Simulation summary

Task: estimate the r2SCANh result for CoSbS (cobalt antimony sulfide) in P2_13, #198.
Answer: theoretical band gap 1.40 eV
Measurements on CoSbS (pararammelsbergite type, Pbca) find a band gap of 0.5 eV (thermal gap, from data above 600 K, resistivity vs temperature).

Task: estimate the r2SCAN+rVV10 result for tetragonal zircon bismuth vanadate.
Answer: theoretical band gap 2.80 eV

Q: What does HSEsol give for TaGe38Sb7I8 in R3, #146?
A: The theoretical band gap is 1.26 eV.

Task: estimate the HSE06 result for AlGeTe3 in P-31m.
Answer: theoretical band gap 1.66 eV

Q: What does r2SCAN give for KCr4O8 in I4/m?
A: The theoretical band gap is 0.00 eV.

Q: What does HSE06 give for HoCuSeS in P3m1, #156 (remark: 4f levels left out)?
A: The theoretical band gap is 2.15 eV.

Q: What does HSE06+D3 give for tetragonal bismuth oxyiodide in P4/nmm, #129?
A: The theoretical band gap is 2.43 eV.
In experiments on it, the band gap is 1.76 eV (indirect).

Q: What does DD-RSH-CAM with spin-orbit coupling give for PbZn26O27 in F-43m, #216?
A: The theoretical band gap is 2.38 eV.